DFT results

Within SevenNet-l3i5 (machine-learned potential), Li₂TaPO₆ [P4/m] is found to have a second-order elastic constant C44 of 101.5 GPa.

Ge₃C [P4̄m2] was studied in PET-OMAD-S (machine-learned potential), where its second-order elastic constant C44 equals 77.39 GPa, its Poisson's ratio (Voigt–Reuss–Hill average) equals 0.266, its hardness (Vickers, empirical estimate) equals 8.625 GPa, its aggregate compressional wave velocity V_P equals 5.618 km/s, its aggregate shear-wave velocity V_S equals 3.171 km/s and its Debye temperature (elastic) equals 410.0 K.

Within PET-OMat-S (machine-learned potential), Zn₃SSeTe [P3m1] is found to have a second-order elastic constant C44 of 22.38 GPa, a Poisson's ratio (Voigt–Reuss–Hill average) of 0.290, an aggregate compressional wave velocity V_P of 4.202 km/s, an aggregate shear-wave velocity V_S of 2.284 km/s and a Debye temperature (elastic) of 261.7 K.

Cd₂SeTe [R3m] (constrained to the Hg₂SeTe lattice) was studied in MACE-MPA-0 (machine-learned potential), where its second-order elastic constant C44 equals 10.66 GPa, its Poisson's ratio (Voigt–Reuss–Hill average) equals 0.327, its aggregate compressional wave velocity V_P equals 3.084 km/s, its aggregate shear-wave velocity V_S equals 1.565 km/s and its Debye temperature (elastic) equals 161.1 K.

barium ferroniobate [P4/mmm] was studied in MACE-MPA-0 (machine-learned potential), where its second-order elastic constant C44 equals 82.08 GPa.

CuBr [Fm-3m] was studied in optB88-vdW, where its second-order elastic constant C44 equals 9.89 GPa, its Poisson's ratio (Voigt–Reuss–Hill average) equals 0.384, its aggregate compressional wave velocity V_P equals 3.330 km/s, its aggregate shear-wave velocity V_S equals 1.444 km/s and its Debye temperature (elastic) equals 178.5 K. Measurements on CuBr (F-43m) find a longitudinal speed of sound of 3.33 km/s (single crystal, low temperature, resonant Brillouin scattering) and a Debye temperature of 207 K (300 K).

Within r2SCAN, rock-salt columbium carbide is found to have a second-order elastic constant C44 of 178.7 GPa, a Poisson's ratio (Voigt–Reuss–Hill average) of 0.224, an aggregate compressional wave velocity V_P of 8.767 km/s, an aggregate shear-wave velocity V_S of 5.231 km/s and a Debye temperature (elastic) of 769.2 K. In experiments on it, the C44 is 150 GPa (rock salt, single crystal), the Poisson's ratio is 0.22 (cubic, 293 K) and the Debye temperature is 637 K (NaCl type, 298 K, diffraction, X-ray Debye-Waller factors).

Within SevenNet-l3i5 (machine-learned potential), Mg₂ZrGeO₆ [R3] is found to have a second-order elastic constant C44 of 67.32 GPa, a Poisson's ratio (Voigt–Reuss–Hill average) of 0.279, an aggregate compressional wave velocity V_P of 7.181 km/s, an aggregate shear-wave velocity V_S of 3.977 km/s and a Debye temperature (elastic) of 593.8 K.